La2BiO2 (I4/mmm)
functional: DFT (r2SCAN)
average volume of lanthanum atoms by Bader partitioning: 21.2 Å³
average volume of bismuth atoms by Bader partitioning: 48.3 Å³
average volume of oxygen atoms by Bader partitioning: 13.9 Å³

NdCuGa3 (I4mm)
functional: DFT (r2SCAN)
maximum ρλ over the transport axes: 21.7 ×10⁻¹⁶ Ω m²